First-principles data

r2SCAN+rVV10 gives methoxo(methyl)bis(methylcyclopentadienyl)hafnium adsorbed on Si(110) slab with one H adsorbed on each Si atom of the top layer (1.25 nm² cell) a shortest distance from the molecule's H to the surface's Si of 3.06 Å.